a bilayer of MoSSe (Se-Mo-S from the bottom) on WSe2 with its upper layer shifted 5/12 of the cell's long diagonal from AbA AcA stacking, sites lettered from the bottom, anions in capitals, strained to a common lattice, AbA BaB is at 1/3
functional: r²SCAN+rVV10
remark: not checked against measurements
energy difference ΔE with respect to the AbA BaB stacking order: 10.50 meV per unit cell
vdW gap d_vdW (atomic plane to atomic plane): 3.339 Å
potential step ΔV (upper minus lower vacuum): -759.7 mV